Computed values

Task: estimate the PBE result for AlGa$_{2}$AuP$_{4}$ (space group Pm, No. 6).
Answer: average distance from the Au site to its 4 nearest neighbors 2.425 Å

Task: estimate the r2SCAN result for α-PbF$_{2}$.
Answer: computed energy gap 4.76 eV
In the lab, PbF2 (phase not stated) shows a band gap of 5.8 eV (300 K).